- amorphous phase of InGaZnO$_{4}$ (270 K/ps quench), In atom (bonded to 5 O; to 6 O without the defect; 2.98 Å from the defect) at interstitial H (charge +1; as a hydroxyl; nearest metals Zn at 2.3 Å, In at 2.6 Å, Ga at 2.6 Å, Zn at 2.7 Å and In at 3.0 Å): HSE06 on r2SCAN geometries (remark: such values missed their lab check, which had only other elements; a learned potential made the glass; the sign means little, as η is near 1) quadrupole coupling C_Q of ¹¹⁵In 172 MHz